Calculated properties

substrate-free 1L 2H-WSe2 with one Mo adatom; rev-vdW-DF2; most stable charge with Fermi level in mid gap: 0.00 e
the gas-phase dissociation SbFBr → SbF + Br; r²SCAN-D4//ωB97X-D3(BJ) (remark: not checked against measurements); bond dissociation energy at 0 K: 2.89 eV
pristine CoSi2(111) terminated by a complete Si–Co–Si triple layer, I atom (bonded to H, and to Co of the surface) of intact adsorbed HI, coverage 0.91 × 10¹⁴ cm⁻²; RPBE ΔSCF on r²SCAN+rVV10 geometries (remark: not checked against measurements; at best metastable, as a reacted form is lower); core-level I 3d5/2 binding-energy shift (relative to I bonded to H in gaseous HI, after adding the adsorbate-free surface's work function): -1.73 eV
dissociation of adsorbed CHCHCHCHCH into adsorbed CHCHCHCCH and H on the Co/Si-terminated CoSi(100) surface; r²SCAN+rVV10//rev-vdW-DF2 (remark: not checked against measurements; the slab's lower magnetic state isn't used); reaction energy (each species adsorbed separately): 0.44 eV
asymmetric 48.2° grain boundary (5 -7 1)/(-1 -1 1) (Σ15) in L12 Al3Lu; r²SCAN; radius of the largest interstitial hole, to the nearest nucleus: 2.43 Å
Si(100)-(2×1):H with one H bonded to each Si of every dimer, band of the skeletal bend at N bonded to two C and Si (mixed with the motion of the slab's own bonds; one mode per cell) at the reacting site after the step Si-H* + Hf(NEtMe)4 → Si-NEtMe* + HfH(NEtMe)3, 1.2 nm² supercell; GGA-PBEsol (remark: not checked against measurements; the product may have lower forms; less sure, as it couples to atoms that were held); infrared intensity (per cell, field normal to the surface): 0.3 km/mol
[V(H2O)6]³⁺ in aqueous solution, six-coordinate octahedral, total spin 1; B3LYP-D4/C-PCM with 12 explicit outer waters; mean bond length from V to water: 2.020 Å; mean number of hydrogen bonds donated to the outer waters: 12; mean number of hydrogen bonds accepted from the outer waters: 0.0
polar orthorhombic Hf0.5Zr0.5O2 with Ti substituting for 6.25% of the cations, (001) layer strained biaxially by -2%, random alloy modelled by a single Hf15Zr15Ti2O64 SQS, no domain walls, long axis as 1 and polarization direction as 3, fluorite taken as the nonpolar reference; GGA-PBEsol (remark: not checked against measurements); elastic constant C44: 87 GPa; elastic constant C55: 97 GPa; elastic constant C66: 144 GPa
an isolated pair of neutral Cl and Ar atoms, lowest electronic state found, head-on collision, by centre-of-mass energy; scalar-relativistic CCSD(T) (remark: not checked against measurements); distance of closest approach (at 1 eV): 2.227 Å; distance of closest approach (at 3 eV): 1.934 Å; distance of closest approach (at 10 eV): 1.589 Å; distance of closest approach (at 30 eV): 1.256 Å; distance of closest approach (at 100 eV): 0.967 Å; distance of closest approach (at 300 eV): 0.701 Å
reaction Ti(CH3)(Cp)* → Ti(Cp)* + CH3* on Si-terminated C54-TiSi2(111); harmonic transition-state theory on r²SCAN+rVV10//rev-vdW-DF2 (remark: the same calculation in rev-vdW-DF2 missed its lab check on barriers); log10 of the forward rate constant in s⁻¹ (200 °C): 11.3; log10 of the forward rate constant in s⁻¹ (300 °C): 11.6; log10 of the forward rate constant in s⁻¹ (400 °C): 11.8; log10 of the backward rate constant in s⁻¹ (300 °C, per site at unit coverages): 0.7
Ge3LiSr2 (Fmmm), structure optimized with r2SCAN, axes chosen so that c > b > a; LAK + Boltzmann transport with a constant mean free path (remark: the same calculation in r2SCAN missed its lab check; the mean Hall coefficient's sign depends on the scattering that is assumed; so anisotropic that a polycrystal's value can lie far from the mean); ordinary weak-field Hall coefficient at 295 K (negative if electron-like) (field along a): -17.3 ×10⁻¹⁰ m³/C; ordinary weak-field Hall coefficient at 295 K (negative if electron-like) (field along b): -32.9 ×10⁻¹⁰ m³/C; ordinary weak-field Hall coefficient at 295 K (negative if electron-like) (field along c): 40.5 ×10⁻¹⁰ m³/C; ordinary weak-field Hall coefficient at 295 K (negative if electron-like) (averaged over directions): -3.23 ×10⁻¹⁰ m³/C
fluorine substituting for oxygen in amorphous indium gallium zinc oxide (In:Ga:Zn = 3:2:1), O site with Ga–O = 1.84 Å and In–O = 2.08, 2.11 Å before defect formation; DD-PBE0 (remark: a learned potential made the glass; not checked against measurements; one site in one model); reaction energy of filling the O vacancy (negative if favourable) (from ½F2, charge 0 when empty and +1 when filled, Fermi level at the conduction band minimum): -4.26 eV; reaction energy of filling the O vacancy (negative if favourable) (from ½F2, charge +2 when empty and +1 when filled, Fermi level at the conduction band minimum): -4.34 eV
amorphous Ta2O5 with 4.7 OH per nm², tricarbonyl(2,3-dimethylbutadiene)ruthenium adsorbed, 1.27 nm² cell, gas at 10 Pa; transition-state theory on optB88-vdW//r²SCAN+rVV10 (remark: not checked against measurements; one patch of a glass that a learned potential made; the slab has a lower form); log10 of the equilibrium fractional coverage by the intact molecule, ignoring reactions (250 °C): -2.5
a-HfO2 slab with 6.7 surface OH per nm², reaction GaMe3 → GaMe2* + Me* (GaMe3 = trimethylgallium), 1.19 nm² surface unit cell; rev-vdW-DF2//r²SCAN+rVV10 (remark: r2SCAN+rVV10 missed its lab check on barriers; one patch of a glass that a learned potential made); activation barrier (from the adsorbed state): 0.77 eV; transition-state energy (relative to the separated reactants): -0.12 eV
α-cristobalite SiO2(101) with 4.9 single silanols per nm², band of the O-H stretch of OH bonded to Hf and Si (one mode per cell) at the reacting site after the step O-HfCl3* + NH3 → O-HfCl2(NH2)* + HCl (earlier: HfCl4 binds at O-H and loses Cl as HCl), 1.6 nm² cell; GGA-PBEsol (remark: the product may have lower forms); mean length of the stretching bonds: 0.984 Å
clean, atomically flat FeB-type TiSi(010) surface, 1×1 lateral periodicity; r²SCAN + Boltzmann transport (remark: this method missed its lab check on pure metals); diffuseness 1 - p of electron scattering (share of drift momentum lost, 0 if specular): 0.346; added resistivity times thickness per surface of a thick film (averaged over current directions): 21.57 μΩ cm nm; added resistivity times thickness per surface of a thick film (current along [001]): 27.08 μΩ cm nm; added resistivity times thickness per surface of a thick film (current along [100]): 16.42 μΩ cm nm; diffuseness 1 - p of electron scattering (share of drift momentum lost, 0 if specular) (before relaxation): 0.343; added resistivity times thickness per surface of a thick film (if it were fully diffuse): 62.31 μΩ cm nm
gas-phase reaction Al(Me-amd)(CH3)2 → Al(CH3)3 + CH3NCNCH3, Me-amd: N,N'-dimethylacetamidinate; optB88-vdW//PBE0-D3(BJ) (remark: the same calculation in ωB97M-V missed its lab check on main-group barriers; the saddle lies below the separated products; a bond opens before this saddle, over an unknown barrier); activation enthalpy at 298 K (one step): 223.6 kJ/mol
ion-pair production in the gas phase (e + HOBr → OH⁺ + Br⁻ + e); CCSD(T)//ωB97X-D3(BJ) (remark: not checked against measurements); thermochemical threshold energy at 0 K: 11.73 eV
O in place of one N atom in the top plane of the TiN(100) surface; BEEF-vdW on rescaled rev-vdW-DF2 geometries (remark: the same calculation in rev-vdW-DF2 missed its lab check on pure metals); substitution energy (O taken from gaseous H2O minus H2, N returned to gaseous NH3 minus 3/2 H2): -0.66 eV
polar orthorhombic (Pca21) HfO2 with Te on 3.12% of the cation sites, stress-free, one quasi-random Hf31TeO64 cell, uniform polarization reversal through the tetragonal structure; HSE06 on r²SCAN+rVV10 geometries; computed band gap (at the transition state): 5.01 eV
AlZr3 (Pm-3m), r2SCAN-relaxed structure; r²SCAN+SOC; mean Fermi velocity: 4.13 ×10⁵ m/s
C (Fd-3m), interstitial molybdenum (Mo_i), uncharged defects, concentration 1×10^20 cm^-3; r²SCAN + T-matrix and Boltzmann transport (remark: this method missed its lab check); lattice thermal conductivity at 300 K (free paths limited by boundaries to 20 nm): 56.3 W/(m K); lattice thermal conductivity at 300 K (free paths limited by boundaries to 100 nm): 134 W/(m K); lattice thermal conductivity at 300 K (free paths limited by boundaries to 1000 nm): 225 W/(m K)
As2Se3 with an amorphous structure, reaction As-Se + H2O → As-OH + H-Se of one molecule with one As-Se bond, final state, one representative site with initial d(As–Se) = 2.5 Å and ∠As–Se–As = 88°, attacked As neighbors 3 Se, leaving Se neighbors 2 As; r²SCAN+rVV10 (remark: a learned potential made the glass; the attacked bond doesn't fully break); distance from the attacked As to the leaving Se: 2.84 Å; distance from the attacked As to the molecule's O: 1.80 Å; distance from the molecule's O to the transferred H: 2.74 Å; distance from the leaving Se to the transferred H: 1.51 Å
aqueous-phase Si–F scission of SiF3-F by H3PO4, 3 additional explicit water molecules, 1 M etchant, associative pathway, not the lowest path found; LC-ωPBE-D3(BJ)/SMD//B3LYP-D4 (remark: this method missed its lab check); Gibbs energy barrier at 25 °C (largest rise from the reactants or any minimum reached first): 64.9 kJ/mol
BH2OC(CH3)(CHC(CH3)(O)) adsorbed on Pt(111); detailed balance with unit sticking on r²SCAN+rVV10//rev-vdW-DF2 (remark: the same calculation in rev-vdW-DF2 missed its lab check on binding energies); log10 of the desorption rate constant in s⁻¹ (200 °C): 8.0; log10 of the desorption rate constant in s⁻¹ (300 °C): 9.8; log10 of the desorption rate constant in s⁻¹ (400 °C): 11.0
Cu substituting for Co at the coincidence interface of B20 CoSi(001) with Ti-terminated TiN(111), substituting on the most open Co site, one solute atom per 1.15 nm², matched at 6:15 surface cells, rotated by 0°, TiN strained by 1.5% and -2.4%; r²SCAN (remark: not checked against measurements; an idealized interface, with no sites tried inside the TiN; the host has moments that may be an artifact; the interface was relaxed in a higher electronic state); segregation energy from a substitutional site in bulk CoSi (negative if bound): -0.56 eV
gaseous EtCp, name: ethylcyclopentadienyl radical; PBE0-D3(BJ)//ωB97X-D3(BJ) (remark: this method's mean absolute error is over its lab check's limit); adiabatic electron affinity: 1.61 eV
wurtzite Al0.75Sc0.25N with Ga on 33.3% of the cation sites, stress-free, one quasi-random Al20Ga16Sc12N48 cell, uniform polarization reversal through the layered hexagonal structure; r²SCAN+rVV10 (remark: not checked against measurements); switching barrier: 202.9 meV per formula unit; energy of the reversed state relative to the start, with the dopants left in place: 3.6 meV per formula unit
aqueous complexation reaction [CeF(H2O)7]³⁺ + F⁻ = [CeF2(H2O)6]²⁺ + H2O; ωB97M-V/C-PCM//B3LYP-D4 with no outer waters (remark: the same calculation in ωB97M-V/SMD missed its lab check); log10 of the binding constant at 25 °C: 35.3
Ta (Im-3m), substitutional cadmium dopant (Cd_Ta); r²SCAN + defect scattering theory; residual resistivity in the dilute limit: 5.38 μΩ cm per at.%
galena (PbS), substitutional tin on the lead site (Sn_Pb); DD-RSH-CAM (remark: a charge may not be stable; this method missed its lab check); highest stable charge: 2 e; lowest stable charge: 0.00 e
clean W(110), reaction HfCp2Cl2 → Hf(C5H5)2Cl* + Cl* (HfCp2Cl2 = dichlorobis(cyclopentadienyl)hafnium) at a full inhibitor layer of acetic acid (bound by AcOH → C2H3O2* + ½ H2; 7.4 per nm²), less one molecule per cell,, at a gas pressure of 10 Pa, in a 1.48 nm² simulation cell; transition-state theory on r²SCAN+rVV10 (remark: not checked against measurements; from a constrained structure, not a true saddle; the inhibitors move aside, over an unknown barrier; with estimated vibrations); Arrhenius activation energy of the reaction from the adsorbed state (250 °C): 1.75 eV; log10 of the prefactor of the reaction from the adsorbed state in s⁻¹ (250 °C): 12.0; log10 of the rate constant of the reaction from the adsorbed state in s⁻¹ (250 °C): -4.9; log10 of the forward rate per site in s⁻¹, ignoring the reverse reaction (250 °C): -15.4